{"compound": "Si(001) with an overlayer of Al2O3", "system": "O atom (bonded to 3 Al at 1.72 to 2.02 Å; 2.4 Å from the defect's centre; 2.3 Å into the amorphous Al2O3 from the interface) at an O vacancy (charge 0; 3.8 Å into the amorphous Al2O3 from the interface) in a stack", "method": "r2SCAN ΔSCF on HSE06 geometries", "remark": "atoms' shifts narrowly missed their lab check; one small model of the interface; includes a wider rearrangement of the stack", "O 1s core-level shift (CLS) referenced to the same atom in the defect-free cell [eV]": -0.90}
{"compound": "amorphous InGaZnO4 (cooled at 3 K/ps)", "system": "O atom (of a hydroxyl; neighbours Zn at 2.10 Å (which has 4 O), In at 2.17 Å (5 O), In at 2.65 Å (6 O); H at 0.974 Å; 0.97 Å from the defect) at interstitial H (charge +1; as a hydroxyl; nearest metals Ga at 2.4 Å, Zn at 2.5 Å, In at 2.6 Å, In at 3.1 Å and Zn at 3.1 Å)", "method": "HSE06 ΔSCF on r2SCAN geometries", "remark": "a learned potential made the glass; without the cell's charged background, about 0.2 eV higher per unit of positive charge", "O 1s BE shift vs. mean O BE of the defect-free film [eV]": 1.57}
{"compound": "MgO", "space_group": "Fm-3m", "system": "Pt on Mg's site, charge +2, atom: O with 1 Pt at 2.05 Å and 5 Mg at 2.14 to 2.23 Å, 2.0 Å from the defect", "method": "PBEsol ΔSCF on r2SCAN geometries", "remark": "such values missed their lab check; less sure, as charge may have moved towards the hole", "O 1s core-level shift relative to the perfect crystal [eV]": 1.66}
{"compound": "a-Ga-Zn-O (cation ratio Ga:Zn = 2:1)", "system": "O atom (neighbours Ga at 1.93 Å (which has 5 O), Zn at 1.97 Å (4 O), Ga at 1.98 Å (4 O), Zn at 2.08 Å (4 O); 2.44 Å from the defect) at interstitial H (charge -1; as H on metal; nearest metals Zn at 1.7 Å, Ga at 1.7 Å, Ga at 2.8 Å, Ga at 3.0 Å and Ga at 3.4 Å)", "method": "LAK ΔSCF on r2SCAN geometries", "remark": "not checked against measurements; a learned potential made the glass; usually not the lowest form at this charge; without the cell's charged background, about 0.2 eV higher per unit of positive charge", "O 1s BE shift vs. mean O BE of the defect-free film [eV]": -0.19}
{"compound": "amorphous multicomponent oxide with In, Ga and Zn cations in a mole ratio of 3:1:1", "system": "O atom (neighbours In at 2.04 Å (which has 6 O), In at 2.10 Å (5 O), In at 2.10 Å (6 O); 2.81 Å from the defect) at an O vacancy holding one H (charge +1; as H on metal; the missing O was bonded to 2 In, 1 Ga and 1 Zn; nearest metals Ga at 1.7 Å, In at 2.2 Å, In at 2.3 Å, Zn at 2.7 Å and Ga at 3.2 Å)", "method": "HSE06 ΔSCF on r2SCAN geometries", "remark": "not checked against measurements; a learned potential made the glass; includes a lasting rearrangement of the glass; without the cell's charged background, about 0.2 eV higher per unit of positive charge", "O 1s BE shift vs. mean O BE of the defect-free film [eV]": -0.67}
{"compound": "a-In-Ga-O (cation ratio In:Ga = 1:2)", "system": "O atom (of a hydroxyl; neighbours Ga at 1.91 Å (which has 4 O), Ga at 2.27 Å (6 O), In at 2.59 Å (6 O); H at 0.994 Å; 0.99 Å from the defect) at an O vacancy holding two H (charge +2; as one H on metal and a hydroxyl; the missing O was bonded to 2 In and 1 Ga; nearest metals Ga at 1.9 Å, In at 2.3 Å, In at 2.4 Å, In at 3.4 Å and Ga at 3.5 Å)", "method": "r2SCAN ΔSCF", "remark": "a learned potential made the glass; includes a lasting rearrangement of the glass; without the cell's charged background, about 0.2 eV higher per unit of positive charge", "O 1s BE shift vs. mean O BE of the defect-free film [eV]": 1.10}
{"compound": "cuprite cuprous oxide", "system": "complex formed by a Zn substitutional on Cu and a Na substitutional on Cu (ZnCu–NaCu), charge +1, atom: O with 1 Zn at 1.83 Å, 2 Cu at 1.83 Å and 1 Na at 2.12 Å, 1.8 Å from the defect", "method": "r2SCAN ΔSCF", "remark": "such values missed their lab check", "O 1s core-level shift relative to the perfect crystal [eV]": 0.04, "initial-state contribution to the O 1s core-level shift relative to the perfect crystal [eV]": 0.02, "final-state contribution to the O 1s core-level shift relative to the perfect crystal [eV]": 0.02}
{"compound": "amorphous SiO2 on an amorphous InGaZnO4 substrate (structural model 2)", "system": "O atom (bonded to 1 H at 0.97 Å, 2 Zn at 2.00 to 2.10 Å and 1 In at 2.24 Å; bonded to the added H; 2.6 Å into the amorphous InGaZnO4 from the interface) at an O vacancy with added H and F (charge +2; 0.9 Å into the amorphous InGaZnO4 from the interface) in a stack", "method": "r2SCAN ΔSCF on HSE06 geometries", "remark": "atoms' shifts narrowly missed their lab check; one small model of the interface", "O 1s core-level shift (CLS) referenced to the same atom in the defect-free cell [eV]": 3.06}
{"compound": "amorphous In-Ga-Zn oxide (In:Ga:Zn = 1:3:6)", "system": "O atom (neighbours Ga at 1.78 Å (which has 4 O), Zn at 1.89 Å (4 O), Zn at 1.94 Å (4 O); H at 2.30 Å; 2.3 Å from the defect) at interstitial H (charge -1; as H on metal; nearest metals Zn at 1.6 Å, Zn at 1.8 Å, Zn at 2.6 Å, Ga at 2.9 Å and Ga at 3.4 Å)", "method": "LAK ΔSCF on r2SCAN geometries", "remark": "not checked against measurements; a learned potential made the glass; usually not the lowest form at this charge; includes a lasting rearrangement of the glass; without the cell's charged background, about 0.2 eV higher per unit of positive charge", "O 1s BE shift vs. mean O BE of the defect-free film [eV]": -0.61}
{"compound": "amorphous HfO2 film on amorphous Al2O3", "system": "O atom (bonded to 1 H at 1.01 Å, 1 Al at 1.88 Å and 2 Hf at 2.33 to 2.47 Å; bonded to the added H; 1.1 Å into the amorphous HfO2 from the interface) at interstitial H (charge +1; 0.7 Å into the amorphous HfO2 from the interface) in a stack", "method": "HSE06 ΔSCF", "remark": "atoms' shifts narrowly missed their lab check; one small model of the interface; includes a wider rearrangement of the stack", "O 1s binding energy shift relative to the average inside the defect-free amorphous HfO2 [eV]": 2.04}
{"compound": "a-In-Ga-O (cation ratio In:Ga = 2:1)", "system": "O atom (neighbours Ga at 1.88 Å (which has 4 O), In at 2.06 Å (4 O), In at 2.08 Å (5 O); 2.71 Å from the defect) at an O vacancy holding one H (charge +1; as H on metal; the missing O was bonded to 4 In; nearest metals In at 2.2 Å, In at 2.2 Å, In at 2.5 Å, In at 2.6 Å and Ga at 3.6 Å)", "method": "r2SCAN ΔSCF", "remark": "not checked against measurements; a learned potential made the glass; without the cell's charged background, about 0.2 eV higher per unit of positive charge", "O 1s BE shift vs. mean O BE of the defect-free film [eV]": 0.25}
{"compound": "Si(001) with an overlayer of HfO2", "system": "O atom (bonded to 3 Hf at 2.00 to 2.12 Å; 2.6 Å from the defect's centre; 3.8 Å into the amorphous HfO2 from the interface) at an O vacancy (charge 0; 3.2 Å into the amorphous HfO2 from the interface) in a stack", "method": "PBEsol ΔSCF on HSE06 geometries", "remark": "atoms' shifts narrowly missed their lab check; one small model of the interface", "O 1s binding energy shift relative to the average inside the defect-free amorphous HfO2 [eV]": 0.35, "initial-state contribution to the O 1s core-level shift relative to the mean line position inside defect-free amorphous HfO2 [eV]": 0.44, "final-state term in ΔEB(O 1s), taking the interior mean of the defect-free amorphous HfO2 as zero [eV]": -0.09}
{"compound": "amorphous multicomponent oxide with In, Ga and Zn cations in a mole ratio of 5:1:6", "system": "O atom (neighbours Zn at 1.90 Å (which has 4 O), In at 2.13 Å (6 O), In at 2.17 Å (6 O), In at 2.40 Å (6 O)), quenched, defect-free, sample ID 7", "method": "HSE06 ΔSCF on r2SCAN geometries", "remark": "not checked against measurements; a learned potential made the glass", "O 1s BE shift vs. mean O BE of the defect-free film [eV]": -0.19}
{"compound": "bare monoclinic ZrO2(-111)", "system": "O atom (bonded to Mo) of intact adsorbed MoOCl4, coverage 0.75 per nm²", "method": "PBEsol ΔSCF on r2SCAN+rVV10 geometries", "remark": "not checked against measurements; partly dissociated, with a bond stretched by over 18%", "O 1s binding energy shift relative to O bonded to Mo in gas-phase MoOCl4 [eV]": -2.52}
{"compound": "amorphous HfO2 film on amorphous InGa3Zn2O8", "system": "O atom (bonded to 1 H at 0.97 Å, 1 Ga at 1.91 Å and 1 Zn at 1.92 Å; bonded to the added H; 1.5 Å into the amorphous InGa3Zn2O8 from the interface) at Al on Ga's site with added H (charge +1; 1.4 Å into the amorphous InGa3Zn2O8 from the interface) in a stack", "method": "HSE06 ΔSCF", "remark": "atoms' shifts narrowly missed their lab check; one small model of the interface", "O 1s core-level shift (CLS) referenced to the same atom in the defect-free cell [eV]": 2.22}
{"compound": "clean bixbyite Y2O3(111) surface", "system": "O atom (in C5HF6O2; bonded to C, and to Y of the surface) of reacted hexafluoroacetylacetone (enol) (split into C5HF6O2 (on Y) and H (on O)), at a coverage of 0.52/nm²", "method": "PBEsol ΔSCF on r2SCAN+rVV10 geometries", "remark": "not checked against measurements; other products may be lower; less sure, as electrons probably drifted into a level that the hole pulls down", "core-level O 1s binding-energy shift relative to O bonded to C in gaseous Hhfac [eV]": -1.63}
{"compound": "monoclinic HfO2(010) sandwiched between TiN(001) electrodes", "system": "O atom (bonded to 2 Hf at 2.00 to 2.09 Å and 1 Ti at 2.02 Å; 2.7 Å from the defect's centre; 2.0 Å into the monoclinic HfO2(010) from the electrode's outer plane) at an O vacancy (2.2 Å into the monoclinic HfO2(010) from the electrode's outer plane) in a stack", "method": "PBEsol ΔSCF on r2SCAN geometries", "remark": "atoms' shifts narrowly missed their lab check; one small model of the interface; the stack has a lower, rebuilt form", "O 1s core-level shift (CLS) referenced to the same atom in the defect-free cell [eV]": -0.02, "initial-state term of ΔEB(O 1s) relative to the same atom in the defect-free model [eV]": 0.07, "ΔEB^final(O 1s), screening term only, vs. the same atom without the defect [eV]": -0.09}
{"compound": "amorphous In2O3", "system": "O atom (of a hydroxyl; neighbours In at 2.32 Å (which has 6 O), In at 2.32 Å (5 O), In at 2.38 Å (5 O); H at 0.977 Å; 0.98 Å from the defect) at an O vacancy holding two H (charge +2; as one H on metal and a hydroxyl; the missing O was bonded to 4 In; nearest metals In at 2.1 Å, In at 2.1 Å, In at 2.4 Å, In at 2.6 Å and In at 3.5 Å)", "method": "r2SCAN ΔSCF", "remark": "a learned potential made the glass; without the cell's charged background, about 0.2 eV higher per unit of positive charge", "O 1s BE shift vs. mean O BE of the defect-free film [eV]": 2.28}
{"compound": "SiO2 on Si(111)", "system": "O atom (bonded to 2 Si at 1.62 to 1.63 Å with an angle of 168°; 2.2 Å from the defect's centre; 3.1 Å into the amorphous SiO2 from the interface) at an O vacancy (charge 0; 1.0 Å into the amorphous SiO2 from the interface) in a stack", "method": "HSE06 ΔSCF", "remark": "atoms' shifts narrowly missed their lab check; one small model of the interface", "O 1s binding energy shift relative to the average inside the defect-free amorphous SiO2 [eV]": -0.34}
{"compound": "sapphire (alumina)", "system": "complex formed by a La substitutional on Al and a Ge substitutional on Al (LaAl–GeAl), charge -1, atom: O with 2 Al at 1.79 to 1.90 Å, 1 La at 2.13 Å and 1 Ge at 2.20 Å, 2.1 Å from the defect", "method": "PBEsol ΔSCF on r2SCAN geometries", "remark": "such values missed their lab check", "O 1s core-level shift relative to the perfect crystal [eV]": -1.57}
{"compound": "adsorbate-free hexagonal La2O3(0001)", "system": "surface O atom (bonded to 2 La, and to C of the adsorbate; 1.6 Å above the adsorbate-free surface's top heavy atom) beside reacted hexafluorobutadiene (split into 3 × F (on La) and C4F3 (on La and O)), at a coverage of 0.83/nm²", "method": "HSE06 ΔSCF on r2SCAN+rVV10 geometries", "remark": "its lab check passed, but had no case like this; the substrate's O line converged slowly; other products may be lower; a little less sure, as it converged slowly", "ΔEB(O 1s) relative to the substrate line [eV]": 4.77}
{"compound": "baddeleyite-type hafnium oxide", "system": "complex formed by F at an interstitial site and a Ti substitutional on Hf (F_{i}–Ti_{Hf}), charge -1, atom: O with 3 Hf at 2.10 to 2.19 Å and 1 Ti at 2.49 Å, 2.5 Å from the defect", "method": "r2SCAN ΔSCF", "remark": "such values missed their lab check", "O 1s XPS chemical shift vs. the equivalent site in the defect-free crystal [eV]": -0.57, "O 1s BE shift referenced to the mean over O sites in the pristine host [eV]": -0.32, "O 1s BE shift due to initial-state effects, relative to the same lattice site in the pristine bulk [eV]": -0.47, "screening contribution to the O 1s binding-energy shift with respect to the corresponding site in the pristine crystal [eV]": -0.10}
{"compound": "amorphous multicomponent oxide with In, Ga and Zn cations in a mole ratio of 2:3:1", "system": "O atom (of a hydroxyl; neighbours Ga at 1.90 Å (which has 4 O), In at 2.25 Å (6 O), Zn at 2.25 Å (5 O); H at 0.970 Å; 0.97 Å from the defect) at an O vacancy holding two H (charge +2; as one H on metal and a hydroxyl; the missing O was bonded to 1 In, 2 Ga and 1 Zn; nearest metals Ga at 1.8 Å, Ga at 2.3 Å, In at 2.4 Å, Zn at 2.8 Å and Ga at 3.4 Å)", "method": "HSE06 ΔSCF on r2SCAN geometries", "remark": "a learned potential made the glass; without the cell's charged background, about 0.2 eV higher per unit of positive charge", "O 1s BE shift vs. mean O BE of the defect-free film [eV]": 2.42}
{"compound": "rhombohedral LaAlO3", "space_group": "R-3c", "system": "Cu on Al's site, charge -2, atom: O with 1 Al at 1.80 Å, 1 Cu at 2.08 Å and 4 La at 2.40 to 2.88 Å, 2.1 Å from the defect", "method": "r2SCAN ΔSCF", "remark": "such values missed their lab check", "O 1s core-level shift relative to the perfect crystal [eV]": -0.84, "initial-state contribution to the O 1s core-level shift relative to the perfect crystal [eV]": -0.59, "final-state contribution to the O 1s core-level shift relative to the perfect crystal [eV]": -0.25}
{"compound": "clean anatase TiO2(101) surface", "system": "O atom (bonded to C, and to Ti of the surface) of intact adsorbed acetone, at a coverage of 0.86/nm²", "method": "HSE06 ΔSCF on r2SCAN+rVV10 geometries", "remark": "not checked against measurements", "core-level O 1s binding-energy shift (relative to O bonded to C in gaseous acetone) [eV]": 0.54}
{"compound": "h-BN", "space_group": "P63/mmc", "system": "N on B's site next to O on N's site, at the measured lattice, charge -1, atom: O with 2 B at 1.37 Å, part of the defect", "method": "HSE06 ΔSCF on r2SCAN geometries", "remark": "such values missed their lab check", "O 1s BE shift referenced to the oxygen-on-nitrogen defect with charge +1 [eV]": -5.17}
{"compound": "bare In0.5Ga0.5As(110)", "system": "O atom (bonded to Mo) of intact adsorbed MoO2Cl2, coverage 0.69 per nm²", "method": "r2SCAN ΔSCF on r2SCAN+rVV10 geometries", "remark": "not checked against measurements; the alloy is an ordered stand-in; less sure, as electrons probably drifted into a level that the hole pulls down", "O 1s binding energy shift relative to O bonded to Mo in gas-phase MoO2Cl2 [eV]": -2.74, "electronic relaxation part of the oxygen 1s XPS shift, referenced to O attached to Mo in MoO2Cl2 vapour [eV]": -2.52}
{"compound": "amorphous HfO2 film on amorphous InGaZn4O7", "system": "O atom (bonded to 1 In at 2.00 Å, 1 Hf at 2.00 Å and 1 Zn at 2.04 Å; bonded to the added In; 1.2 Å into the amorphous HfO2 from the interface) at In on Hf's site (charge -1; 0.6 Å into the amorphous HfO2 from the interface) in a stack", "method": "PBEsol ΔSCF on HSE06 geometries", "remark": "atoms' shifts narrowly missed their lab check; one small model of the interface", "O 1s binding energy shift relative to the average inside the defect-free amorphous HfO2 [eV]": -0.73, "initial-state contribution to the O 1s core-level shift relative to the mean line position inside defect-free amorphous HfO2 [eV]": -0.59, "final-state term in ΔEB(O 1s), taking the interior mean of the defect-free amorphous HfO2 as zero [eV]": -0.14}
{"compound": "beta-gallium oxide", "system": "complex formed by a S substitutional on O and a Mg substitutional on Ga (SO–MgGa), charge +1, on the Ga site with 6 O at 1.94 to 2.07 Å and the O site with 3 Ga at 1.84 to 1.94 Å, atom: O with 1 S at 1.70 Å and 2 Ga at 1.96 to 2.18 Å, 1.7 Å from the defect", "method": "r2SCAN ΔSCF", "remark": "such values missed their lab check", "O 1s XPS chemical shift vs. the equivalent site in the defect-free crystal [eV]": 2.25, "O 1s BE shift referenced to the mean over O sites in the pristine host [eV]": 2.03, "O 1s BE shift due to initial-state effects, relative to the same lattice site in the pristine bulk [eV]": 2.47, "screening contribution to the O 1s binding-energy shift with respect to the corresponding site in the pristine crystal [eV]": -0.22}
{"compound": "adsorbate-free Ir (111) facet", "system": "O atom (in C5H7O2; bonded to C, and to Ir of the surface; O-C 1.25 Å, O-surface Ir 2.14 Å) of the adsorbed product of the step Cu(acac)2 → Cu(acac)* + acac*, at a coverage of 0.98/nm²", "method": "PBEsol ΔSCF on r2SCAN+rVV10 geometries", "remark": "not checked against measurements; the product may have lower forms", "shift in O 1s core ionisation energy (binding energy plus adsorbate-free surface work function) relative to oxygen attached to 2 H in H2O gas [eV]": -2.89}
{"compound": "amorphous HfO2 on amorphous In3GaZn2O8", "system": "O atom (bonded to 2 Hf at 1.94 to 1.97 Å with an angle of 118°; 2.9 Å from the defect's centre; 6.2 Å into the amorphous HfO2 from the interface) at an O vacancy (charge 0; 5.5 Å into the amorphous HfO2 from the interface) in a stack", "method": "HSE06 ΔSCF", "remark": "atoms' shifts narrowly missed their lab check; one small model of the interface", "O 1s binding energy shift relative to the average inside the defect-free amorphous HfO2 [eV]": -0.82}
{"compound": "amorphous Al2O3 film on amorphous SiO2", "system": "O atom (bonded to 3 Al at 1.71 to 1.87 Å; 1.8 Å from the defect's centre; 1.5 Å into the amorphous Al2O3 from the interface) at an O vacancy with added 2 H (charge 0; 2.2 Å into the amorphous Al2O3 from the interface) in a stack", "method": "PBEsol ΔSCF on HSE06 geometries", "remark": "atoms' shifts narrowly missed their lab check; one small model of the interface", "O 1s binding energy shift relative to the average inside the defect-free amorphous Al2O3 [eV]": -0.19, "initial-state contribution to the O 1s core-level shift relative to the mean line position inside defect-free amorphous Al2O3 [eV]": -0.28, "final-state term in ΔEB(O 1s), taking the interior mean of the defect-free amorphous Al2O3 as zero [eV]": 0.09}